crystal & symmetry & system & functional & remark & result \\
\hline
Au$_5$Sb & R32 & - & PET-OMat-S (machine-learned potential) & - & elastic constant C44 22.08 GPa \\
CaAuAs & P6$_3$/mmc & - & vdW-DF-cx & without LO-TO splitting & highest zone-center phonon frequency 227 cm-1 \\
ordered Ga$_{0.5}$Al$_{0.5}$As$_{0.5}$Sb$_{0.5}$ & P3m1 & lattice fixed to that of GaAlPSb & PBE & - & elastic constant C33 141.4 GPa; elastic constant C44 26.42 GPa; Poisson's ratio (Hill average) 0.294; longitudinal speed of sound in a polycrystal 4.906 km/s; transverse speed of sound in a polycrystal 2.650 km/s; elastic Debye temperature 300.7 K \\
TiCoGe & P-62m & -0.75% biaxial strain in the (0001) plane & PBE & - & largest spin moment on one atom 0.174 μB; energy relative to the unstrained cell 1.167 meV/atom; mean in-plane stress, positive in tension -1.694 GPa \\